Calculated properties

According to MACE-MPA-0 (machine-learned potential), NbSi4C4Sn in Imm2, orthorhombic has a heat of formation of 0.2 eV atom⁻¹.